When orthorhombic Ta2O5 (Cmmm) ((001) biaxial strain, ε = -1.5%) is calculated with PBE, the computed energy band gap is 2.19 eV. When unstrained Ta2O5 (phase not stated) is measured, the band gap is 4.1 eV (approximate value).

When trigonal VSnSe4 (P-3m1) is calculated with r2SCAN+rVV10, the density of states N(E) averaged over approximately EF ± 0.2 eV is 0.443 states/eV per atom, the spin polarisation in the vicinity of the Fermi level is 71.18 % and the maximum spin magnetic moment on a single atom is 1.529 μ_B.